DFT results

Calculations on the dilute limit of In doping in rhombohedral Hf4N3 (R3m) with DFT-PBEsol yield an E_sol(In_Hf) of 1.68 eV, an enthalpy of solution of In substituting for Hf at the solubility limit of 2.15 eV and a relaxation volume of In on the Hf site of 2.4 Å^3.